Calculations on Sn₂RuY (Cmcm) with DFT-r2SCAN yield a shear modulus of 49 GPa and a modulus of elasticity in tension of 127 GPa.
With DFT-PBEsol, we obtain for V₆Zr₂Sb₉ (P4/nmm) a shear modulus of 62 GPa and a modulus of elasticity in tension of 156 GPa.
With DFT-r2SCAN, we obtain for AlGaSrS₄ (Fddd) a shear modulus of 26 GPa and a modulus of elasticity in tension of 64 GPa.
With DFT-r2SCAN, we obtain for zinc-blende ZnS (F-43m) a shear modulus of 36 GPa and a modulus of elasticity in tension of 93 GPa. As measured, it has a shear modulus of 31.2 GPa (β) and a Young's modulus of 74.5 GPa (Cleartran).
Calculations on rock-salt SrTe (Fm3̄m) with DFT-r2SCAN yield a shear modulus of 22 GPa and a modulus of elasticity in tension of 56 GPa.
With DFT-r2SCAN, we obtain for TiS₂ (P3̄m1) a shear modulus of 23 GPa and a modulus of elasticity in tension of 56 GPa.
Calculations on CrV₅ (Cmmm) with DFT-r2SCAN yield a shear modulus of 36 GPa and a modulus of elasticity in tension of 99 GPa.
Calculations on BiLuO₃ (R3c) with DFT-r2SCAN yield a shear modulus of 31 GPa and a modulus of elasticity in tension of 79 GPa.
With DFT-r2SCAN, we obtain for UNiOs2 (P4/mmm) a shear modulus of 117 GPa and a modulus of elasticity in tension of 306 GPa.
Calculations on CuGd₃O₆ (Cmc2₁) with DFT-r2SCAN yield a shear modulus of 51 GPa and a modulus of elasticity in tension of 137 GPa.
Calculations on Mo₁₂In₁₁CoO₄₈ (Cm) with r2SCAN+U yield a shear modulus of 80 GPa and a modulus of elasticity in tension of 212 GPa.
With DFT-r2SCAN, we obtain for BaCuAs2O7 (P21/c) a shear modulus of 29 GPa and a modulus of elasticity in tension of 75 GPa.
Calculations on HfScN₂ (R3̄m) with DFT-PBEsol yield a shear modulus of 185 GPa and a modulus of elasticity in tension of 444 GPa.
Calculations on Mg₃Na₂Br₈ (R3̄m) with DFT-r2SCAN yield a shear modulus of 10 GPa and a modulus of elasticity in tension of 26 GPa.
With DFT-r2SCAN, we obtain for Y₄Te₃ (Cmmm) a shear modulus of 28 GPa and a modulus of elasticity in tension of 72 GPa.
Calculations on Y2Rh2Zn (Immm) with DFT-r2SCAN yield a shear modulus of 35 GPa and a modulus of elasticity in tension of 96 GPa.
With r2SCAN+rVV10, we obtain for KAlF4 (P21/m) a shear modulus of 24 GPa and a modulus of elasticity in tension of 62 GPa.
Calculations on ZnBaO₂ (Cmcm) with DFT-r2SCAN yield a shear modulus of 49 GPa and a modulus of elasticity in tension of 126 GPa.
With DFT-r2SCAN, we obtain for Ca2La2MgTi3O12 (P1) a shear modulus of 92 GPa and a modulus of elasticity in tension of 231 GPa.
Calculations on AgCuLi₄Ge₂ (I4̄2d) with r2SCAN+rVV10 yield a shear modulus of 39 GPa and a modulus of elasticity in tension of 98 GPa.
Calculations on GaTiCo₂ (Fm3̄m) with DFT-r2SCAN yield a shear modulus of 111 GPa and a modulus of elasticity in tension of 276 GPa.
Calculations on SrGeTeO₆ (P312) with DFT-r2SCAN yield a shear modulus of 56 GPa and a modulus of elasticity in tension of 144 GPa.
Calculations on bixbyite-type Tl₂O₃ with r2SCAN+rVV10 yield a shear modulus of 34 GPa and a modulus of elasticity in tension of 94 GPa.
With r2SCAN+rVV10, we obtain for Na3AuSe2 (R-3c) a shear modulus of 13 GPa and a modulus of elasticity in tension of 34 GPa.